1. CsNa2P [R3m]: r²SCAN hole mass (harmonic mean over directions) 0.809 m_e
2. C32H22O2 [P21/c], under 2 GPa: r2SCAN+D3(BJ) hole mass (harmonic mean over directions) 0.616 m_e
3. PbCuSeF [P4/nmm]: LDA hole mass (harmonic mean over directions) 0.804 m_e
4. Hf2NbVO8F2 [Cm], at 2 GPa: PBEsol (remark: doubtful) hole mass (harmonic mean over directions) 6.892 m_e
5. SnSSe [P63mc]: r2SCAN+rVV10 hole mass (harmonic mean over directions) 0.695 m_e, shear modulus (Hill average) 22.22 GPa, Young's modulus (Hill average) 54.89 GPa, elastic constant C11 122.4 GPa, elastic constant C12 33.73 GPa
6. LiNbTe2 [P63/mmc]: r²SCAN hole mass (harmonic mean over directions) 0.785 m_e, shear modulus (Hill average) 35.49 GPa, Young's modulus (Hill average) 87.29 GPa, elastic constant C11 113.0 GPa, elastic constant C12 30.84 GPa
7. As2Se3 (arsenic triselenide) [Pnma]: r2SCAN+rVV10 hole mass (harmonic mean over directions) 0.764 m_e
8. Sr2Sc2O5 [P4/mmm]: vdW-DF2 hole mass (harmonic mean over directions) 1.220 m_e
9. PbNiC2O6 [R-3m], at 2.5 GPa: HSE06 hole mass (harmonic mean over directions) 1.595 m_e, largest spin moment on one atom 1.772 μB
10. MgAg2SnTe3Se [Ama2]: r²SCAN (remark: doubtful: the gap is so narrow that the bands may be inverted) hole mass (harmonic mean over directions) 0.175 m_e
11. HfZrO4 [Cmmm], +2.25% shear strain between [100] and [001]: r²SCAN hole mass (harmonic mean over directions) 1.942 m_e, energy relative to the unstrained cell 2.204 meV/atom, shear stress 2.480 GPa
12. CH3GeNO [Pnma], under 2 GPa: TASK hole mass (harmonic mean over directions) 2.747 m_e
13. ordered Cd0.4Zn0.6Se [I-4m2]: r2SCAN+D3(BJ) hole mass (harmonic mean over directions) 0.277 m_e
14. C18H10S4 [P-1], under 2 GPa: rVV10 (remark: doubtful) hole mass (harmonic mean over directions) 0.858 m_e
15. Ge2N2O [Cmc21], uniaxially strained by -2% along [010]: PBEsol hole mass (harmonic mean over directions) 1.638 m_e, energy relative to the unstrained cell 2.512 meV/atom, uniaxial stress, positive in tension -2.677 GPa
16. pyrochlore calcium pyrotantalate, under biaxial strain of +2% in the (001) plane, other dimensions fixed: PBEsol hole mass (harmonic mean over directions) 1.642 m_e, energy relative to the unstrained cell 10.79 meV/atom, mean in-plane stress, positive in tension 6.875 GPa